Calculated properties

HSE06 on r²SCAN geometries run on InGaZnO4 (amorphous), Ga atom (bonded to 4 O; to 5 O without the defect; 2.51 Å from the defect) at an O vacancy (charge 0; the missing O was bonded to 3 In and 1 Ga; nearest metals In at 1.5 Å, In at 2.1 Å, Ga at 2.5 Å, In at 2.8 Å and Ga at 3.5 Å) (remark: such values missed their lab check; a learned potential made the glass) finished: nuclear quadrupole coupling constant C_Q of ⁷¹Ga = 10.1 MHz